orthorhombic (Pca2_1) ZrO$_{2}$(001) ferroelectric capacitor with Mo(110) electrodes at zero bias, 8 cation planes thick, bcc Mo strained to fit the film, abrupt single-domain model, polarization counted from cubic fluorite, with 1 O added for each outermost cation at its top interface, at the top electrode / PBEsol with a finer k-mesh on r2SCAN+rVV10 geometries (remark: the same calculation in r2SCAN+rVV10 missed its lab check; includes any change in the interface's bonding) / change in the electron barrier on polarization switching (pointing away from the electrode minus toward it) 0.19 eV
(001)-oriented polar orthorhombic Hf$_{0.5}$Zr$_{0.5}$O$_{2}$ (space group Pca2_1) between short-circuited titanium-terminated TiN(111) electrodes, 8 cation planes thick, ordered alloy, rock-salt TiN strained to fit the film, abrupt single-domain model, polarization counted from cubic fluorite, with Pt in place of the metal of the electrode's first plane at its top interface, at the bottom electrode / RPBE on r2SCAN+rVV10 geometries (remark: the same calculation in r2SCAN+rVV10 missed its lab check; an electrode reconstructed; includes any change in the interface's bonding) / change in the electron barrier on polarization switching (pointing away from the electrode minus toward it) 0.52 eV
short-circuited TiN(111)/wz-ZnO(0001)/TiN(111) heterostructure with each electrode terminated by its Ti plane, 8 cation planes thick, rock-salt TiN strained to fit the film, single domain / PBEsol with a finer k-mesh on r2SCAN+rVV10 geometries (remark: the same calculation in r2SCAN+rVV10 missed its lab check; an interface reacted; sensitive to the k-mesh; carriers spilled into the film in r2SCAN+rVV10, so barriers and fields reflect a pinned band edge, not the interface; includes any change in the interface's bonding) / change in the electron barrier on polarization switching (pointing away from the electrode minus toward it) -0.56 eV
orthorhombic (Pca2_1) HfO$_{2}$(111) ferroelectric capacitor with Ru(0001) electrodes at zero bias, 6 cation planes thick, hcp Ru strained to fit the film, abrupt single-domain model, polarization counted from cubic fluorite, with 1/2 F added for each outermost cation at its top interface, at the top electrode / TASK on r2SCAN+rVV10 geometries (remark: the same calculation in r2SCAN+rVV10 missed its lab check; includes any change in the interface's bonding) / change in the electron barrier on polarization switching (pointing away from the electrode minus toward it) 0.34 eV
a shorted capacitor of wurtzite Al0.67Sc0.33N (0001) between Ti-ended TiN(111) electrodes, 8 cation planes thick, ordered alloy with zigzag chains of the rarer cation, rock-salt TiN strained to fit the film, abrupt single-domain model, with Sc in place of all the outermost cations at its top interface, at the top electrode / LDA on r2SCAN+rVV10 geometries (remark: the same calculation in r2SCAN+rVV10 missed its lab check; the electrode is strained by up to 5.6%; carriers spilled into the film in r2SCAN+rVV10, so barriers and fields reflect a pinned band edge, not the interface; includes any change in the interface's bonding) / change in the electron barrier on polarization switching (pointing away from the electrode minus toward it) -1.70 eV
a shorted capacitor of wurtzite Al0.67Sc0.33N (0001) between Pt(111) electrodes, 8 cation planes thick, ordered alloy with zigzag chains of the rarer cation, fcc Pt strained to fit the film, abrupt single-domain model, with 1 N removed and 1 O added for each outermost cation at its top interface, at the bottom electrode / PBEsol on r2SCAN+rVV10 geometries (remark: the same calculation in r2SCAN+rVV10 missed its lab check; a band edge is near the Fermi level in r2SCAN+rVV10, so carriers may spill into the film; includes any change in the interface's bonding) / change in the electron barrier on polarization switching (pointing away from the electrode minus toward it) -0.59 eV
metal-ferroelectric-metal stack of (001)-oriented Pca2_1 Hf$_{0.5}$Zr$_{0.5}$O$_{2}$ and Co-terminated CoSi$_{2}$(001) at zero bias, 8 cation planes thick, ordered alloy, fluorite-type CoSi2 strained to fit the film, abrupt single-domain model, polarization counted from cubic fluorite / PBEsol on r2SCAN+rVV10 geometries (remark: the same calculation in r2SCAN+rVV10 missed its lab check; the electrode is strained by up to 5.1%; includes any change in the interface's bonding) / change in the electron barrier on polarization switching (pointing away from the electrode minus toward it) -1.46 eV
short-circuited SrVO$_{3}$(001)/ZrO$_{2}$(001)/SrVO$_{3}$(001) capacitor with a polar Pca2_1 film and SrO-terminated electrodes, 8 cation planes thick, cubic perovskite SrVO3 strained to fit the film, abrupt single-domain model, polarization counted from cubic fluorite / spin-polarized r2SCAN+rVV10 on geometries relaxed without spin (remark: the same calculation in r2SCAN+rVV10 missed its lab check; the electrode is strained by up to 6.3%; sensitive to spin; includes any change in the interface's bonding) / change in the electron barrier on polarization switching (pointing away from the electrode minus toward it) -0.65 eV
orthorhombic (Pca2_1) Hf$_{0.5}$Zr$_{0.5}$O$_{2}$(001) ferroelectric capacitor with W(110) electrodes at zero bias, 8 cation planes thick, ordered alloy, bcc W strained to fit the film, abrupt single-domain model, polarization counted from cubic fluorite, with Sc in place of all the outermost cations and 1/2 O removed for each outermost cation at its top interface, at the bottom electrode / LDA on r2SCAN+rVV10 geometries (remark: the same calculation in r2SCAN+rVV10 missed its lab check; includes any change in the interface's bonding) / change in the electron barrier on polarization switching (pointing away from the electrode minus toward it) -0.58 eV
orthorhombic (Pca2_1) ZrO$_{2}$(001) ferroelectric capacitor with V(110) electrodes at zero bias, 8 cation planes thick, bcc V strained to fit the film, abrupt single-domain model, polarization counted from cubic fluorite / r2SCAN+rVV10 (remark: this method missed its lab check; a band edge is near the Fermi level in r2SCAN+rVV10, so carriers may spill into the film; electrons in the film probably pin an interface's barrier; includes any change in the interface's bonding) / change in the electron barrier on polarization switching (pointing away from the electrode minus toward it) 0.61 eV
a shorted capacitor of wurtzite Al0.67Sc0.33N (0001) between Mo(110) electrodes, 8 cation planes thick, ordered alloy with zigzag chains of the rarer cation, bcc Mo strained to fit the film, abrupt single-domain model, with W in place of the metal of the electrode's first plane at its top interface, at the bottom electrode / PBEsol with a finer k-mesh on r2SCAN+rVV10 geometries (remark: the same calculation in r2SCAN+rVV10 missed its lab check; includes any change in the interface's bonding) / change in the electron barrier on polarization switching (pointing away from the electrode minus toward it) -0.31 eV
(001)-oriented polar orthorhombic ZrO$_{2}$ (space group Pca2_1) between short-circuited titanium-terminated TiB$_{2}$(0001) electrodes, 8 cation planes thick, AlB2-type TiB2 strained to fit the film, abrupt single-domain model, polarization counted from cubic fluorite / spin-polarized r2SCAN+rVV10 on geometries relaxed without spin (remark: the same calculation in r2SCAN+rVV10 missed its lab check; includes any change in the interface's bonding) / change in the electron barrier on polarization switching (pointing away from the electrode minus toward it) 0.32 eV
orthorhombic (Pca2_1) ZrO$_{2}$(111) ferroelectric capacitor with Ru(0001) electrodes at zero bias, 6 cation planes thick, hcp Ru strained to fit the film, abrupt single-domain model, polarization counted from cubic fluorite, with 1/2 H added for each outermost cation at its top interface, at the bottom electrode / PBEsol with a finer k-mesh on r2SCAN+rVV10 geometries (remark: the same calculation in r2SCAN+rVV10 missed its lab check; includes any change in the interface's bonding) / change in the electron barrier on polarization switching (pointing away from the electrode minus toward it) -0.19 eV
a shorted capacitor of polar (Pca21) Hf0.5Zr0.5O2 (111) between Pt(111) electrodes, 6 cation planes thick, ordered alloy, fcc Pt strained to fit the film, abrupt single-domain model, polarization counted from cubic fluorite, with 1/2 O added for each outermost cation at its top interface, at the bottom electrode / TASK on r2SCAN+rVV10 geometries (remark: the same calculation in r2SCAN+rVV10 missed its lab check; an electrode reconstructed; includes any change in the interface's bonding) / change in the electron barrier on polarization switching (pointing away from the electrode minus toward it) 0.29 eV
a shorted capacitor of polar (Pca21) HfO2 (001) between Ti-ended TiN(111) electrodes, 8 cation planes thick, rock-salt TiN strained to fit the film, abrupt single-domain model, polarization counted from cubic fluorite, with 1 O added for each outermost cation at its top interface, at the top electrode / LDA on r2SCAN+rVV10 geometries (remark: the same calculation in r2SCAN+rVV10 missed its lab check; includes any change in the interface's bonding) / change in the electron barrier on polarization switching (pointing away from the electrode minus toward it) 0.59 eV
wurtzite Al$_{0.67}$Sc$_{0.33}$N(0001) capacitor with Ru(0001) electrodes under short-circuit boundary conditions, 8 cation planes thick, ordered alloy with zigzag chains of the rarer cation, hcp Ru strained to fit the film, abrupt single-domain model, with 1/3 N removed for each outermost cation at its top interface, at the top electrode / LDA on r2SCAN+rVV10 geometries (remark: the same calculation in r2SCAN+rVV10 missed its lab check; includes any change in the interface's bonding) / change in the electron barrier on polarization switching (pointing away from the electrode minus toward it) 0.46 eV
short-circuited ZrN(111)/wz-Zn$_{0.67}$Mg$_{0.33}$O(0001)/ZrN(111) heterostructure with each electrode terminated by its Zr plane, 8 cation planes thick, ordered alloy with zigzag chains of the rarer cation, rock-salt ZrN strained to fit the film, single domain / PBEsol on r2SCAN+rVV10 geometries (remark: the same calculation in r2SCAN+rVV10 missed its lab check; an interface reacted; carriers spilled into the film in r2SCAN+rVV10, so barriers and fields reflect a pinned band edge, not the interface; includes any change in the interface's bonding) / change in the electron barrier on polarization switching (pointing away from the electrode minus toward it) 0.59 eV
wurtzite Al$_{0.67}$Sc$_{0.33}$N(0001) grown on Pt(111) and capped with Pd(111), under short-circuit conditions, 8 cation planes thick, ordered alloy with zigzag chains of the rarer cation, fcc Pt and fcc Pd strained to fit the film, abrupt single-domain model, at the bottom electrode / PBEsol on r2SCAN+rVV10 geometries (remark: the same calculation in r2SCAN+rVV10 missed its lab check; includes any change in the interface's bonding) / change in the electron barrier on polarization switching (pointing away from the electrode minus toward it) -0.31 eV
a shorted capacitor of polar (Pca21) ZrO2 (001) between W(110) electrodes, 8 cation planes thick, bcc W strained to fit the film, abrupt single-domain model, polarization counted from cubic fluorite, with 1/2 N added for each outermost cation at its top interface, at the bottom electrode / RPBE on r2SCAN+rVV10 geometries (remark: the same calculation in r2SCAN+rVV10 missed its lab check; includes any change in the interface's bonding) / change in the electron barrier on polarization switching (pointing away from the electrode minus toward it) -0.34 eV
short-circuited TaN(111)/wz-Al$_{0.86}$Sc$_{0.14}$N(0001)/TaN(111) heterostructure with each electrode terminated by its N plane, 8 cation planes thick, ordered alloy with zigzag chains of the rarer cation, rock-salt TaN strained to fit the film, abrupt single-domain model / TASK on r2SCAN+rVV10 geometries (remark: the same calculation in r2SCAN+rVV10 missed its lab check; an electrode reconstructed; includes any change in the interface's bonding) / change in the electron barrier on polarization switching (pointing away from the electrode minus toward it) 0.00 eV
a shorted capacitor of tetragonal (P4mm) PbZr0.5Ti0.5O3 (001) between V(001) electrodes, 17 cation planes thick, ending in PbO, ordered alloy, bcc V strained to fit the film, single domain / PBEsol with a finer k-mesh on r2SCAN+rVV10 geometries (remark: the same calculation in r2SCAN+rVV10 missed its lab check; the electrode is strained by up to 5.3%; an interface reacted; includes any change in the interface's bonding) / change in the electron barrier on polarization switching (pointing away from the electrode minus toward it) 0.32 eV
short-circuited capacitor of tetragonal P4mm PbTiO$_{3}$(001) with Co-terminated CoAl(001) electrodes, 16 cation planes thick, ending in TiO2 below and PbO above, CsCl-type CoAl strained to fit the film, abrupt single-domain model, at the bottom electrode / LDA on r2SCAN+rVV10 geometries (remark: the same calculation in r2SCAN+rVV10 missed its lab check; carriers spilled into the film in r2SCAN+rVV10, so barriers and fields reflect a pinned band edge, not the interface; sensitive to spin; includes any change in the interface's bonding) / change in the electron barrier on polarization switching (pointing away from the electrode minus toward it) 0.99 eV
a shorted capacitor of wurtzite Al0.86B0.14N (0001) between Al(111) electrodes, 8 cation planes thick, ordered alloy with zigzag chains of the rarer cation, fcc Al strained to fit the film, abrupt single-domain model / TASK on r2SCAN+rVV10 geometries (remark: the same calculation in r2SCAN+rVV10 missed its lab check; the electrode is strained by up to 5.2%; an electrode reconstructed; includes any change in the interface's bonding) / change in the electron barrier on polarization switching (pointing away from the electrode minus toward it) -0.07 eV
Pca2_1 Hf$_{0.5}$Zr$_{0.5}$O$_{2}$(111) ferroelectric capacitor with Ir(111) electrodes under short-circuit boundary conditions, 6 cation planes thick, ordered alloy, fcc Ir strained to fit the film, abrupt single-domain model, polarization counted from cubic fluorite, with 1/2 O removed and 1/2 N added for each outermost cation at its top interface, at the bottom electrode / TASK on r2SCAN+rVV10 geometries (remark: the same calculation in r2SCAN+rVV10 missed its lab check; includes any change in the interface's bonding) / change in the electron barrier on polarization switching (pointing away from the electrode minus toward it) -0.21 eV